First-principles data

Calculations on Rh/Rh(111), single adatom at a B-type step with transition-state theory on PBEsol (remark: the same calculation in r2SCAN+rVV10 missed its lab check on barriers; the prefactor is assumed, and may be tenfold off) yield an exchange rate per path for step descent at 25 °C of 1.9e+07 s⁻¹, an exchange rate per path for step descent at 100 °C of 2e+08 s⁻¹, an exchange rate per path for step descent at 250 °C of 2.9e+09 s⁻¹ and an exchange rate per path for step descent at 400 °C of 1.3e+10 s⁻¹.